Calculated properties

r²SCAN gives Hf₂TiMnAl₃ (space group P6mm) (uniaxial [11-20] strain of +1%) (remark: doubtful; without LO-TO splitting) a highest Γ-point phonon frequency of 468 cm-1.

PBEsol gives ordered AlP₀.₂₅As₀.₇₅ (space group Pm) (remark: doubtful) a CBM effective mass of 0.29 m0.

PBEsol predicts that Cs3AgTe (space group P63/m) (-1% uniaxial strain along [0001]) has a strain energy per atom of 0.459 meV atom⁻¹ and an applied uniaxial stress (σ > 0 for tension) of -0.283 GPa.

PET-OMat-S (machine-learned potential) gives Ga2AlNSb2 (space group Imm2) (remark: without LO-TO splitting) a highest Γ-point phonon frequency of 495 cm-1.